{"formula": "(111)-oriented Ti4ON surface", "sg": "P2/m, No. 10", "xc": "r2SCAN", "surface formation energy [J m⁻²]": 2.2}
{"formula": "Nb3GaN", "sg": "Cmcm, No. 63", "xc": "r2SCAN", "relative width of the superconducting gap distribution on the Fermi surface in r2SCAN, with any spin-orbit coupling correction [%]": 37, "clean-limit London penetration depth (r2SCAN, with any spin-orbit correction) [nm]": 66, "clean-limit coherence length (r2SCAN, with any SOC correction) [nm]": 115, "r2SCAN λ⟨ω²⟩ with spin-orbit correction where applied [meV²]": 512, "ω_log (r2SCAN, with any SOC correction) [meV]": 21.3}
{"formula": "Y2HfN3", "sg": "Immm, No. 71", "xc": "r2SCAN, with independent particles", "imaginary part of the film's refractive index at 365 nm": 0.70, "thin-film refractive index (n) at λ = 365 nm": 2.61}
{"formula": "Sc5AsSe4", "sg": "Immm, No. 71", "xc": "r2SCAN", "line resistivity at 8 nm linewidth and 300 K (square cross-section, r2SCAN with any spin-orbit coupling correction) [uOhm cm]": 45.5, "Drude momentum relaxation time of electrons at room temperature in r2SCAN, with any spin-orbit coupling correction included [fs]": 5.0, "electrical resistivity due to phonon scattering at 77 K in the Ziman approximation, using r2SCAN with any correction for spin-orbit interaction [uOhm cm]": 6.19, "Drude plasma energy at the r2SCAN level, with any correction for the spin-orbit interaction [eV]": 5.20, "phonon-limited TCR at room temperature (r2SCAN, including any SOC correction) [% per K]": 0.356, "resistivity anisotropy ρ_max/ρ_min": 1.06}
{"formula": "(11-20)-oriented Tl6Si2O7 surface", "sg": "P-3, No. 147", "xc": "r2SCAN", "surface formation energy [J m⁻²]": 0.2}
{"formula": "ZrCoGe", "sg": "Pnma", "xc": "r2SCAN", "largest atom-resolved magnetic moment [μ_B]": 1.18, "saturation magnetisation μ_0M_s [T]": 0.00, "absolute spin polarisation at the Fermi level [%]": 0.00, "energy advantage of parallel spin alignment over the best alternative arrangement [meV per magnetic atom]": -10}
{"formula": "Cs10Mo6N15", "sg": "R-3c, No. 167", "xc": "HSE06", "computed energy gap [eV]": 0.0}
{"formula": "TmAG (TmAG)", "xc": "r2SCAN", "atomic volume [Å^3/atom]": 11}
{"formula": "ScCuIn2", "sg": "I4/mmm, No. 139", "xc": "r2SCAN", "formation energy [eV/atom]": -0.4}
{"formula": "(10-17)-oriented Ag2TcCl6 surface", "sg": "R-3, No. 148", "xc": "r2SCAN+rVV10", "surface formation energy [J m⁻²]": 0.3}
{"formula": "α-cesium monoantimonide", "xc": "AMSET without the carriers' screening of phonons (r2SCAN's bands fitted to HSE06's, with spin-orbit coupling)", "fraction of hole scattering due to polar phonons in the pure crystal at 600 K [%]": 94, "AMSET peak σS² along the most favorable axis divided by σS² along the least favorable axis at equal p-type doping and 600 K": 10.4, "(S²σ)_max for hole doping along the highest-PF axis (AMSET, T = 600 K) [μW/(cm K²)]": 15.8, "AMSET-predicted p-type electrical conductivity at a carrier density of 10¹⁹ cm⁻³ and T = 600 K [S/cm]": 4, "hole drift mobility μ computed using AMSET at a carrier density of 10¹⁹ cm⁻³ and 600 K [cm²/(V s)]": 2}
{"formula": "CuPt-ordered GaAlAs2", "xc": "HSEsol", "computed energy gap [eV]": 1.7}
{"formula": "Y2InSn3", "sg": "Cmmm", "case": "(010) surface", "xc": "r2SCAN", "vacuum work function [eV]": 3.6}
{"formula": "aluminium sulphide (Al2S3)", "sg": "R-3c, No. 167", "case": "(0001) slab", "xc": "r2SCAN+rVV10", "surface formation energy [J m⁻²]": 0.5}
{"formula": "(310)-oriented Sc2InAl surface", "sg": "Fm-3m, No. 225", "xc": "r2SCAN", "surface formation energy [J m⁻²]": 1.3}
{"formula": "orthorhombic stannous tungstate", "xc": "r2SCANh, of the electrons alone, at long wavelengths", "n_max − n_min": 0.230, "refractive index": 2.436}